Computed values

## Ti4AgCu3Al4 [Amm2], neutral Ti vacancy (next to 2 Ag, 7 Al, 3 Cu and 4 Ti), 36-atom cell
DFT (PBEsol) results
mean density of states in a window of roughly ±0.4 eV centred on EF: 0.834 states/eV per atom
spin polarization around the Fermi energy: -3.56 %
total magnetization of the cell: 8.669 Bohr magnetons
largest local magnetic moment (spin contribution): 0.905 Bohr magnetons

## 1T-ZrTe2
rVV10 results
mean density of states in a window of roughly ±0.4 eV centred on EF: 0.319 states/eV per atom

## Au12Cu3Zn [P4/mmm], neutral Cu-on-Au antisite (site 5 of 5), 32-atom cell
AM05 results
mean density of states in a window of roughly ±0.4 eV centred on EF: 0.288 states/eV per atom

## MgLa12In3 [P4/mmm, No. 123], neutral vacancy on the La sublattice (VLa) (site 4 of 5), 32 atoms per supercell
r2SCAN+SOC results
mean density of states in a window of roughly ±0.4 eV centred on EF: 1.238 states/eV per atom

## Ca2RhPd3Ge4 [P-4m2, No. 115], Li substituting for Pd (LiPd) (5-fold site), with 8.33% lithium
vdW-DF3-opt1 results
mean density of states in a window of roughly ±0.4 eV centred on EF: 0.441 states/eV per atom

## Ag2CuSbS4 [I-42m, No. 121], P substituting for S (PS), 1 in every 16 substituted
DFT (r2SCAN) results
mean density of states in a window of roughly ±0.4 eV centred on EF: 0.248 states/eV per atom

## Pd8Cu3 [C2/m, No. 12], Zn substituting for Cu (ZnCu) (next to 1 Cu and 11 Pd), 1 in every 9 substituted
DFT (r2SCAN) results
mean density of states in a window of roughly ±0.4 eV centred on EF: 1.111 states/eV per atom

## Hf4Ru7Si6 [Im-3m, No. 229]
hybrid DFT (HSE06) results
mean density of states in a window of roughly ±0.4 eV centred on EF: 0.234 states/eV per atom

## CaAg2In2 [Fmmm, No. 69], Na substituting for Ca (NaCa), 1 in every 6 substituted
DFT (r2SCAN) results
mean density of states in a window of roughly ±0.4 eV centred on EF: 0.409 states/eV per atom

## InBiO2 [R-3m, No. 166]
TM results
remark: doubtful
mean density of states in a window of roughly ±0.4 eV centred on EF: 0.199 states/eV per atom

## SrCo2P4 [I4/mmm, No. 139]
DFT (r2SCAN) results
mean density of states in a window of roughly ±0.4 eV centred on EF: 0.518 states/eV per atom

## MoNi5 [P-62m], V substituting for Mo, 1 in 6
hybrid DFT (HSE06) results
mean density of states in a window of roughly ±0.4 eV centred on EF: 0.643 states/eV per atom

## MgLaAu4Zn2 [R-3m]
HSEsol results
mean density of states in a window of roughly ±0.4 eV centred on EF: 0.366 states/eV per atom

## Hf4IrZn3 [Pmmm, No. 47], neutral Zn-on-Hf antisite (ZnHf) (next to 8 Zn), 32 atoms per supercell
DFT (r2SCAN) results
mean density of states in a window of roughly ±0.4 eV centred on EF: 0.481 states/eV per atom

## YPdTl [P31m, No. 157], neutral vacancy on the Pd sublattice (VPd) (next to 3 Tl and 6 Y), 27 atoms per supercell
r2SCAN+SOC results
mean density of states in a window of roughly ±0.4 eV centred on EF: 0.588 states/eV per atom

## C15 TiCr2, Mn substituting for Cr (MnCr), 1 in every 16 substituted
DFT (PBEsol) results
mean density of states in a window of roughly ±0.4 eV centred on EF: 0.662 states/eV per atom

## Ru3Pd2Ni3Ge8 [Pm], neutral Ge-on-Ni antisite (site 2 of 3), 32-atom cell
r2SCAN-L results
mean density of states in a window of roughly ±0.4 eV centred on EF: 0.383 states/eV per atom

## CrS2 [Pa-3, No. 205]
DFT (PBEsol) results
mean density of states in a window of roughly ±0.4 eV centred on EF: 0.318 states/eV per atom
spin polarization around the Fermi energy: -79.50 %
largest local magnetic moment (spin contribution): 2.148 Bohr magnetons

## Sr3Pt [P312], K substituting for Sr, 1 in 18
DFT (PBEsol) results
mean density of states in a window of roughly ±0.4 eV centred on EF: 0.545 states/eV per atom

## Ca2Cu4ZnGe3 [P-4m2, No. 115], neutral vacancy on the Cu sublattice (VCu) (site 2 of 3), 30 atoms per supercell
hybrid DFT (HSE06) results
mean density of states in a window of roughly ±0.4 eV centred on EF: 0.338 states/eV per atom

## NiCo2O4 [Imma], neutral Co-on-Ni antisite, 28-atom cell
optPBE-vdW results
remark: doubtful
mean density of states in a window of roughly ±0.4 eV centred on EF: 0.478 states/eV per atom
spin polarization around the Fermi energy: -58.76 %
total magnetization of the cell: 8.998 Bohr magnetons
largest local magnetic moment (spin contribution): 2.371 Bohr magnetons

## Rh2ZnIn5 [P42/m, No. 84], neutral Zn-on-In antisite (ZnIn) (2-fold site), 32 atoms per supercell
DFT (PBEsol) results
mean density of states in a window of roughly ±0.4 eV centred on EF: 0.327 states/eV per atom

## Ni2Au3CuSn6 [P-3m1, No. 164]
DFT (PBEsol) results
mean density of states in a window of roughly ±0.4 eV centred on EF: 0.396 states/eV per atom

## Sc2Co3Al [R-3m, No. 166], neutral B in an interstitial position (B_i), 24 atoms per supercell
hybrid DFT (HSE06) results
remark: doubtful: a missing or small moment may come from starting with too little spin, or none
mean density of states in a window of roughly ±0.4 eV centred on EF: 0.511 states/eV per atom